Simulation summary

1. gaseous ZnMe(vinyl), name: methyl(vinyl)zinc: binary-encounter-Bethe (BEB) theory on G0W0 levels//ωB97X-D3(BJ) (remark: this method missed its lab check) total electron-impact ionization cross section at the peak 11.5 Å²
2. gaseous InCp3, name: tris(cyclopentadienyl)indium: binary-encounter-Bethe (BEB) theory on Hartree-Fock orbitals with an ωB97M-V threshold (remark: this method missed its lab check) total electron-impact ionization cross section at the peak 36.7 Å²
3. gaseous Ta(O)Me2, name: dimethyloxotantalum: binary-encounter-Bethe (BEB) theory on G0W0 levels//ωB97X-D3(BJ) (remark: not checked against measurements) total electron-impact ionization cross section at the peak 13.5 Å², energy of the electron-impact ionisation cross-section maximum 72 eV
4. gaseous IrO(OH)2, name: dihydroxooxoiridium: binary-encounter-Bethe (BEB) theory on G0W0 levels//ωB97X-D3(BJ) (remark: not checked against measurements) total electron-impact ionization cross section at the peak 11.5 Å², energy of the electron-impact ionisation cross-section maximum 88 eV
5. gaseous NbF2, name: niobium difluoride: binary-encounter-Bethe (BEB) theory on G0W0 levels//ωB97X-D3(BJ) (remark: not checked against measurements) total electron-impact ionization cross section at the peak 7.56 Å², energy of the electron-impact ionisation cross-section maximum 88 eV
6. gaseous AlCl2(iPr-amd), name: dichloro(N,N'-diisopropylacetamidinato)aluminium: binary-encounter-Bethe (BEB) theory on G0W0 levels//ωB97X-D3(BJ) (remark: this method missed its lab check) total electron-impact ionization cross section at the peak 35.7 Å²
7. gaseous GeH2(NH2), name: amidodihydridogermanium: binary-encounter-Bethe (BEB) theory on G0W0 levels//ωB97X-D3(BJ) (remark: this method missed its lab check) total electron-impact ionization cross section at the peak 7.54 Å²
8. gaseous AlH3(py), name: trihydrido(pyridine)aluminium: binary-encounter-Bethe (BEB) theory on G0W0 levels//ωB97X-D3(BJ) (remark: this method missed its lab check) total electron-impact ionization cross section at the peak 17.2 Å²
9. gaseous CHF2CN, name: difluoroacetonitrile: binary-encounter-Bethe (BEB) theory on G0W0 levels//ωB97X-D3(BJ) (remark: this method missed its lab check) total electron-impact ionization cross section at the peak 7.13 Å²
10. gaseous GaMe(NEt2), name: (diethylamido)(methyl)gallium: binary-encounter-Bethe (BEB) theory on Hartree-Fock orbitals with an ωB97M-V threshold (remark: this method missed its lab check) total electron-impact ionization cross section at the peak 19.0 Å²
11. gaseous Bi(NH2)2, name: diamidobismuth: binary-encounter-Bethe (BEB) theory on Hartree-Fock orbitals with an ωB97M-V threshold (remark: this method missed its lab check) total electron-impact ionization cross section at the peak 10.0 Å²
12. gaseous CdF, name: cadmium monofluoride: binary-encounter-Bethe (BEB) theory on Hartree-Fock orbitals with an ωB97M-V threshold (remark: this method missed its lab check) total electron-impact ionization cross section at the peak 5.16 Å²
13. gaseous (SiMe2O)3, name: hexamethylcyclotrisiloxane: binary-encounter-Bethe (BEB) theory on G0W0 levels//ωB97X-D3(BJ) (remark: this method missed its lab check) total electron-impact ionization cross section at the peak 32.4 Å²
14. gaseous Zn(OH), name: hydroxozinc: binary-encounter-Bethe (BEB) theory on Hartree-Fock orbitals with an ωB97M-V threshold (remark: this method missed its lab check) total electron-impact ionization cross section at the peak 4.87 Å²
15. gaseous ZnHPh, name: hydrido(phenyl)zinc: binary-encounter-Bethe (BEB) theory on Hartree-Fock orbitals with an ωB97M-V threshold (remark: this method missed its lab check) total electron-impact ionization cross section at the peak 15.7 Å²
16. gaseous SiBr2, name: dibromosilylene: binary-encounter-Bethe (BEB) theory on Hartree-Fock orbitals with an ωB97M-V threshold (remark: this method missed its lab check) total electron-impact ionization cross section at the peak 11.2 Å²